First-principles data

PbF2 (Fm-3m), S substituting for F, 1 in 16 by DFT-PBE -> net μ_spin per cell 0.998 μB, maximum local spin moment 0.286 μB
ZrNb₂ (P6̄m2) by LAK -> near-Fermi-level density of states (DOS, window half-width ≈ 0.4 eV) 1.091 states/eV per atom
CdCl2 (P-4m2), sheet, 2 layers by PBE+D3(BJ) (remark: doubtful) -> thickness excluding van der Waals radii 8.375 Å, mean interlayer d-spacing 5.382 Å
CdZrN2 (R-3m) by PET-MAD-S 1.6 (machine-learned potential) -> E_form -0.97 eV atom⁻¹
HfTiGe₂Si₂ (110) (F222), 10.9 Å thin film by DFT (LDA) -> near-Fermi-level density of states (DOS, window half-width ≈ 0.2 eV) 0.509 states/eV per atom
NaHg₂ (101̄0) (P6/mmm), 17.9 Å thin film by DFT-PBE -> surface energy per unit area 0.38 J m⁻²
AlB₂P₂As (Imm2), tin-on-aluminum substitution, 1 out of 5 by PBE+D3(BJ) (remark: doubtful: it includes the strain energy of another functional's geometry) -> substitution energy E_sub 2.22 eV
Fe₃Co₂Ni (010) (Cmmm), 17.5 Å thin film by DFT-PBE -> surface energy per unit area 2.29 J m⁻²
LiTi₂O₄ (I4₁/amd), neutral titanium vacancy, 28-atom host supercell, chemical potentials taken from the elemental phases by DFT-PBEsol -> defect formation enthalpy ΔHf 3.49 eV
HfWN₂ (P6̄m2), neutral nitrogen vacancy, periodic cell with 36 atoms by DFT-PBE -> average nearest-neighbor outward relaxation at the defect site -0.044 Å, maximum host-atom displacement 0.097 Å
Hf2TiMoSi8 (P2) by SevenNet-0 (machine-learned potential) -> Voigt–Reuss–Hill shear modulus 48.53 GPa, E_Hill 131.3 GPa, highest Γ-point phonon frequency of the simulation cell 329.8 cm-1
Mg2TiSiO6 (Cm) by MACE-MPA-0 (machine-learned potential) -> average volume per atom 10.1 Å^3/atom
NbW₆ (Fmmm) by GFN1-xTB (tight binding) -> average volume per atom 16.8 Å^3/atom
rock salt LuS (001) (Fm3̄m), 13.3 Å thin film by DFT-PBEsol -> electron work function 2.53 eV
Sr2CrO4Cl (Pbcm), Br substituting for Cl, 1 in 4 by DFT-PBEsol -> net μ_spin per cell 4 μB, maximum local spin moment 0.700 μB
CaLa₂RuO₆ (R3̄), gallium-on-ruthenium substitution, 1 out of 4 by DFT (r2SCAN) -> net μ_spin per cell 7 μB, maximum local spin moment 1.723 μB
ordered Na₀.₇₅Li₀.₂₅Cl (Pm3̄m) by PET-OMat-S (machine-learned potential) (remark: doubtful: the cell and its end members may not have kept one structure) -> energy relative to the composition-weighted average of NaCl and LiCl in their Fm3̄m forms 25.20 meV atom⁻¹
ordered MoSe₀.₅Te₁.₅ (P3̄m1) by DFT-PBE -> calculated widest DOS gap near the Fermi level EF 0.226 eV, calculated E_gap (HOMO-LUMO) 0.226 eV
B₂PN (P4̄m2) by PBE0 -> calculated band gap Eg 2.05 eV
Cu₂ScGaO₄ (P3̄m1), neutral copper vacancy, periodic cell with 32 atoms by DFT-PBE -> maximum local spin moment 0.136 μB
ScInAlN3 (P3m1), C substituting for N (site 5 of 6), 1 in 24 by DFT (LDA) (remark: doubtful: it includes the strain energy of another functional's geometry) -> substitution energy E_sub 5.06 eV
PdGa₂Al₂Ge (R3m), neutral germanium-on-palladium antisite defect, periodic cell with 24 atoms by DFT-PBEsol -> average nearest-neighbor outward relaxation at the defect site 0.121 Å, maximum host-atom displacement 0.167 Å
AuCu₃Sn₄ (Cmce) by PW91 (remark: doubtful) -> near-Fermi-level density of states (DOS, window half-width ≈ 0.4 eV) 0.304 states/eV per atom
Li₃LaCSe (112̄0) (P3m1), 6.1 Å thin film by DFT-PBE -> surface energy per unit area 0.70 J m⁻²